First-principles data

formula, symmetry, method, remark, mean Fermi velocity [10⁵ m/s]
trigonal AgCuIn, "P3m1, #156", DFT-LDA, doubtful, 10.05